Within HSE06 hybrid DFT, Ba₂SiGeTe₆ (P1) is found to have a computed VBM–CBM gap of 0.96 eV.